Calculated properties

1. C7H4O3Pb (space group P21/c): r²SCAN+rVV10 6s orbital population per Pb atom (occupied states) 1.9, centre of gravity of the occupied Pb 6s states with respect to the top of the valence band -5.69 eV, 6p orbital population per Pb atom (occupied states) 0.9, centre of gravity of the occupied Pb 6p states with respect to the top of the valence band -3.84 eV, 1s orbital population per H atom (occupied states) 0.7, centre of gravity of the occupied H 1s states with respect to the top of the valence band -5.94 eV
2. Pt2Li5Si (space group P-4m2, tetragonal): DFT-r2SCAN 5d orbital population per Pt atom (occupied states) 9.3, occupied Pt 5d band center relative to the Fermi level -3.35 eV, 3p orbital population per Si atom (occupied states) 3.2, occupied Si 3p band center relative to the Fermi level -3.82 eV
3. Ce3Si2S8Cl (space group C2/c, monoclinic): DFT-r2SCAN 5d orbital population per Ce atom (occupied states) 1.6, 4f orbital population per Ce atom (occupied states) 1.2, centre of gravity of the occupied Ce 4f states with respect to the top of the valence band -0.22 eV, 3p orbital population per Si atom (occupied states) 2.1, 3p orbital population per S atom (occupied states) 4.6, centre of gravity of the occupied S 3p states with respect to the top of the valence band -3.14 eV
4. Ca3SF3 (space group R-3): DFT-r2SCAN 3p orbital population per S atom (occupied states) 5.4, centre of gravity of the occupied S 3p states with respect to the top of the valence band -3.90 eV, 2p orbital population per F atom (occupied states) 5.8, centre of gravity of the occupied F 2p states with respect to the top of the valence band -7.49 eV
5. AuHgAsS3 (space group Cc, monoclinic): r²SCAN+rVV10 4p orbital population per As atom (occupied states) 2.8, 3p orbital population per S atom (occupied states) 4.6, centre of gravity of the occupied S 3p states with respect to the top of the valence band -3.19 eV
6. C8H2Ni2O6 (space group R-3): r²SCAN+rVV10 2p orbital population per O atom (occupied states) 4.8, centre of gravity of the occupied O 2p states with respect to the top of the valence band -4.99 eV
7. C5H4CdN2O5 (space group P21/c, monoclinic): r²SCAN+rVV10 4d orbital population per Cd atom (occupied states) 10, centre of gravity of the occupied Cd 4d states with respect to the top of the valence band -6.37 eV, 2p orbital population per C atom (occupied states) 2.3, centre of gravity of the occupied C 2p states with respect to the top of the valence band -5.72 eV, 2p orbital population per O atom (occupied states) 4.8, centre of gravity of the occupied O 2p states with respect to the top of the valence band -3.36 eV
8. Ni4FeMn (space group C2/m, monoclinic): DFT-r2SCAN 3d orbital population per Mn atom (occupied states) 5.7, occupied Mn 3d band center relative to the Fermi level -2.44 eV, 3d orbital population per Fe atom (occupied states) 6.6, occupied Fe 3d band center relative to the Fermi level -3.23 eV, 3d orbital population per Ni atom (occupied states) 8.8, occupied Ni 3d band center relative to the Fermi level -2.10 eV
9. C11H9Cl2NO2 (space group P-1): r²SCAN+rVV10 2p orbital population per C atom (occupied states) 2.7, centre of gravity of the occupied C 2p states with respect to the top of the valence band -4.71 eV, 1s orbital population per H atom (occupied states) 0.7, centre of gravity of the occupied H 1s states with respect to the top of the valence band -5.71 eV, 2p orbital population per O atom (occupied states) 4.4, centre of gravity of the occupied O 2p states with respect to the top of the valence band -3.91 eV
10. In2IrLi (space group Fm-3m, cubic): DFT-r2SCAN 5d orbital population per Ir atom (occupied states) 8.3, occupied Ir 5d band center relative to the Fermi level -2.44 eV, 5s orbital population per In atom (occupied states) 1.1, occupied In 5s band center relative to the Fermi level -6.43 eV, 5p orbital population per In atom (occupied states) 2.2, occupied In 5p band center relative to the Fermi level -3.68 eV
11. Zn3Cs2Te4 (space group Ibam, orthorhombic): r²SCAN+rVV10 5p orbital population per Te atom (occupied states) 5.1, centre of gravity of the occupied Te 5p states with respect to the top of the valence band -1.71 eV
12. Ga5RuSc6 (space group Cmmm, orthorhombic): DFT-r2SCAN 4p orbital population per Ga atom (occupied states) 2.4, occupied Ga 4p band center relative to the Fermi level -2.68 eV
13. YFe2Al3 (space group Cmcm): DFT-r2SCAN 4d orbital population per Y atom (occupied states) 2.1, occupied Y 4d band center relative to the Fermi level -2.05 eV, 3d orbital population per Fe atom (occupied states) 6.9, occupied Fe 3d band center relative to the Fermi level -2.19 eV, 3p orbital population per Al atom (occupied states) 2.4, occupied Al 3p band center relative to the Fermi level -3.19 eV
14. NiCoHf2 (space group Fm-3m, cubic): DFT-r2SCAN 5d orbital population per Hf atom (occupied states) 3.2, occupied Hf 5d band center relative to the Fermi level -2.60 eV, 3d orbital population per Co atom (occupied states) 7.8, occupied Co 3d band center relative to the Fermi level -2.41 eV, 3d orbital population per Ni atom (occupied states) 8.8, occupied Ni 3d band center relative to the Fermi level -2.35 eV
15. AgRbCsSb (space group Ama2, orthorhombic): r²SCAN+rVV10 5s orbital population per Sb atom (occupied states) 1.7, centre of gravity of the occupied Sb 5s states with respect to the top of the valence band -7.99 eV, 5p orbital population per Sb atom (occupied states) 4.5, centre of gravity of the occupied Sb 5p states with respect to the top of the valence band -0.81 eV
16. NpIBrF (space group R3m, rhombohedral): r²SCAN+rVV10 4p orbital population per Br atom (occupied states) 5.3, centre of gravity of the occupied Br 4p states with respect to the top of the valence band -3.28 eV, 2p orbital population per F atom (occupied states) 5.4, centre of gravity of the occupied F 2p states with respect to the top of the valence band -6.40 eV
17. NpFeRbN3 (space group P-1, triclinic): DFT-r2SCAN 5f orbital population per Np atom (occupied states) 3.9, centre of gravity of the occupied Np 5f states with respect to the top of the valence band -1.48 eV, 2p orbital population per N atom (occupied states) 3.9, centre of gravity of the occupied N 2p states with respect to the top of the valence band -3.44 eV
18. C9H11NO4S (space group P21, monoclinic): r²SCAN+rVV10 2p orbital population per N atom (occupied states) 4.0, centre of gravity of the occupied N 2p states with respect to the top of the valence band -4.33 eV, 3p orbital population per S atom (occupied states) 1.6, centre of gravity of the occupied S 3p states with respect to the top of the valence band -6.81 eV
19. ZnPdHf (space group P4/mmm, tetragonal): DFT-r2SCAN 5d orbital population per Hf atom (occupied states) 3.3, occupied Hf 5d band center relative to the Fermi level -2.78 eV, 4d orbital population per Pd atom (occupied states) 9.3, occupied Pd 4d band center relative to the Fermi level -4.13 eV, 3d orbital population per Zn atom (occupied states) 9.9, occupied Zn 3d band center relative to the Fermi level -7.91 eV
20. CoPO4·H2O (space group C2/c, monoclinic): r²SCAN+U 2p orbital population per O atom (occupied states) 5.1, centre of gravity of the occupied O 2p states with respect to the top of the valence band -3.25 eV
21. ordered In0.5Al0.5As (space group R3m, rhombohedral): r²SCAN+rVV10 4p orbital population per As atom (occupied states) 3.8, centre of gravity of the occupied As 4p states with respect to the top of the valence band -2.76 eV
22. AgPd6Mo (space group P4/mmm, tetragonal): DFT-r2SCAN 4d orbital population per Mo atom (occupied states) 5.0, occupied Mo 4d band center relative to the Fermi level -3.20 eV, 4d orbital population per Pd atom (occupied states) 9.3, occupied Pd 4d band center relative to the Fermi level -2.89 eV, 4d orbital population per Ag atom (occupied states) 9.8, occupied Ag 4d band center relative to the Fermi level -4.21 eV
23. Hf4Zn3Ga (space group Pmm2): DFT-r2SCAN 5d orbital population per Hf atom (occupied states) 3.3, occupied Hf 5d band center relative to the Fermi level -1.68 eV, 3d orbital population per Zn atom (occupied states) 9.9, occupied Zn 3d band center relative to the Fermi level -7.32 eV, 4s orbital population per Ga atom (occupied states) 1.2, occupied Ga 4s band center relative to the Fermi level -6.96 eV
24. ScCrF5 (space group P21/c): r²SCAN+U 3d orbital population per Sc atom (occupied states) 1.0, centre of gravity of the occupied Sc 3d states with respect to the top of the valence band -6.26 eV, 3d orbital population per Cr atom (occupied states) 4.3, centre of gravity of the occupied Cr 3d states with respect to the top of the valence band -1.18 eV, 2p orbital population per F atom (occupied states) 5.6, centre of gravity of the occupied F 2p states with respect to the top of the valence band -5.52 eV
25. Ga3RhSc2 (space group Fmmm, orthorhombic): DFT-r2SCAN 3d orbital population per Sc atom (occupied states) 1.8, occupied Sc 3d band center relative to the Fermi level -2.20 eV, 4d orbital population per Rh atom (occupied states) 8.4, occupied Rh 4d band center relative to the Fermi level -2.57 eV, 4s orbital population per Ga atom (occupied states) 1.1, occupied Ga 4s band center relative to the Fermi level -6.99 eV
26. Al4Au8Y (space group I4/mmm, tetragonal): DFT-r2SCAN 4d orbital population per Y atom (occupied states) 2.1, occupied Y 4d band center relative to the Fermi level -3.28 eV, 5d orbital population per Au atom (occupied states) 9.6, occupied Au 5d band center relative to the Fermi level -5.21 eV, 3p orbital population per Al atom (occupied states) 2.6, occupied Al 3p band center relative to the Fermi level -4.45 eV
27. Zn3La3Ca (space group Cmmm, orthorhombic): DFT-r2SCAN 5d orbital population per La atom (occupied states) 2.8, occupied La 5d band center relative to the Fermi level -1.38 eV, 4f orbital population per La atom (occupied states) 0.1, occupied La 4f band center relative to the Fermi level -0.86 eV, 3d orbital population per Zn atom (occupied states) 9.9, occupied Zn 3d band center relative to the Fermi level -7.18 eV
28. Zn3IrZr4 (space group Pmmm, orthorhombic): DFT-r2SCAN 4d orbital population per Zr atom (occupied states) 3.4, occupied Zr 4d band center relative to the Fermi level -2.32 eV, 5d orbital population per Ir atom (occupied states) 7.9, occupied Ir 5d band center relative to the Fermi level -3.53 eV, 3d orbital population per Zn atom (occupied states) 9.9, occupied Zn 3d band center relative to the Fermi level -7.59 eV
29. Ni2La5Ge5 (space group C2/m, monoclinic): DFT-r2SCAN 4s orbital population per Ge atom (occupied states) 1.4, occupied Ge 4s band center relative to the Fermi level -8.10 eV, 4p orbital population per Ge atom (occupied states) 3.0, occupied Ge 4p band center relative to the Fermi level -1.98 eV
30. AlP3N3Cl9 (space group Pmn21): r²SCAN+rVV10 3p orbital population per Al atom (occupied states) 0.8, centre of gravity of the occupied Al 3p states with respect to the top of the valence band -2.44 eV, 3p orbital population per P atom (occupied states) 1.5, centre of gravity of the occupied P 3p states with respect to the top of the valence band -6.01 eV, 2p orbital population per N atom (occupied states) 4.3, centre of gravity of the occupied N 2p states with respect to the top of the valence band -3.32 eV
31. In2PbTe2Se2 (space group Cccm, orthorhombic): r²SCAN+rVV10 6s orbital population per Pb atom (occupied states) 2.0, centre of gravity of the occupied Pb 6s states with respect to the top of the valence band -7.32 eV, 6p orbital population per Pb atom (occupied states) 1.6, 5s orbital population per In atom (occupied states) 1.1, centre of gravity of the occupied In 5s states with respect to the top of the valence band -5.46 eV, 5p orbital population per In atom (occupied states) 1.6
32. Sr5BaTe6 (space group C2/m, monoclinic): r²SCAN+rVV10 5p orbital population per Ba atom (occupied states) 6.0, centre of gravity of the occupied Ba 5p states with respect to the top of the valence band -12.58 eV, 5s orbital population per Te atom (occupied states) 1.8, centre of gravity of the occupied Te 5s states with respect to the top of the valence band -9.64 eV, 5p orbital population per Te atom (occupied states) 5.4, centre of gravity of the occupied Te 5p states with respect to the top of the valence band -1.24 eV